Simulation summary

CaB2HfO6 in R-3c by SCAN+rVV10 -> computed electronic band gap 5.78 eV
Zn₃PI₃ in Pm, no. 6, ε_[100] = -2.4%, uniaxial by TASK -> computed electronic band gap 3.42 eV
ZrMoSe3Te in P3m1, +0.5% biaxial strain in the (0001) plane by rVV10 -> computed electronic band gap 0.00 eV
BaLaS₂F in P4/nmm, no. 129 by revPBE0 -> computed electronic band gap 2.19 eV
IrPO₄ in I4₁md, no. 109 by r2SCAN+rVV10 -> computed electronic band gap 1.13 eV
RhPdCuAl in F4̄3m, no. 216, under biaxial strain of +1% in the (111) plane by HSE06 hybrid DFT -> computed electronic band gap 0.00 eV
Cd₃SeTe₂ in P4̄m2, no. 115 by AK13 -> computed electronic band gap 1.79 eV
Ti₆IrBi in Pm3̄, no. 200 by HSE06 hybrid DFT -> computed electronic band gap 0.00 eV
InBN₂ in I4̄2d, no. 122 by DD-RSH-CAM -> computed electronic band gap 3.23 eV
Ir₂AuZn₃ in Cmmm, no. 65 by optB86b-vdW -> computed electronic band gap 0.00 eV
LuInV₂O₈ in I4̄m2, no. 119 by r2SCAN+rVV10 -> computed electronic band gap 3.12 eV
Pb₃HgTe₄ in C2/m, no. 12 by HSE06 hybrid DFT -> computed electronic band gap 0.26 eV